With r2SCAN+rVV10, we obtain for Cs1 P3 Rb4 Sn1 [P21/c, monoclinic] a shear modulus of 10 GPa and a Young's modulus of 26 GPa.